DFT results

H-covered Si(111), reaction GeH3SiH3(g) + H* → GeH3* + SiH4(g) (exchange with a surface group; the molecule's Ge atom gives one of its own H atoms to the leaving group, and takes the surface's) at a surface Si atom, 1.15 nm² cell; rev-vdW-DF2//r2SCAN+rVV10 (remark: not checked against measurements); activation barrier (from the adsorbed state): 1.38 eV; transition-state energy (relative to the separated reactants): 1.13 eV; reverse barrier (from the adsorbed products): 1.64 eV; overall barrier (largest rise from any state to a later one, desorption included): 1.38 eV
α-cristobalite SiO2(101) with a single-silanol surface concentration of 4.9 × 10¹⁴ cm⁻², reaction O-Si(SiCl3)Cl2* + glycol → O-Si(SiCl3)Cl(OCH2CH2OH)* + HCl (co-reactant's ligand exchange; following O-H* + Si2Cl6 → O-Si(SiCl3)Cl2* + HCl; the grafted Si is bonded to one O of the surface; SiCl3 = trichlorosilyl), in-plane supercell area of 1.63 nm²; r2SCAN+rVV10 (remark: this method missed its lab check on barriers; a higher saddle may lie on the way); activation barrier (from the adsorbed state): 0.61 eV; transition-state energy (relative to the separated reactants): -0.49 eV; reverse barrier (from the adsorbed products): 0.44 eV; overall barrier (largest rise from any state to a later one, desorption included): 0.68 eV
β-Si3N4(0001) surface with 6.0 NH2/nm² and 6.0 NH/nm², reaction N-H* + Si(nPr)Cl3 → N-Si(nPr)Cl2* + HCl (first ligand exchange), A = 1.50 nm² per surface cell; RPBE//r2SCAN+rVV10 (remark: r2SCAN+rVV10 missed its lab check on barriers); activation barrier (largest rise from a minimum to a saddle): 1.27 eV; transition-state energy (relative to the separated reactants): 1.52 eV
Si0.5Ge0.5(100)-(2×1), with one Cl on each dimer atom, etch step Cl(g) → Cl (on the site's own Ge), with none of the surface's bonds parted, though Ge-Ge is stretched to 3.0 Å (the first reaction of Cl• near the Ge-Si dimer bond of (*Ge)2(*SiCl)GeCl), at a site where one Ge atom starts bonded to Cl at 2.16, Ge at 2.44, Ge at 2.45, Si at 2.47 Å, 1.22 nm² cell; RPBE//r2SCAN+rVV10 (remark: r2SCAN+rVV10 missed its lab check on barriers; another bond may react more easily; its electronic state is in doubt; one random arrangement of the alloy; semilocal DFT tends to lower or remove radicals' barriers; the etchant has already bound at the start; the saddle may be that of another motion); activation barrier (from the start of the path): 0.22 eV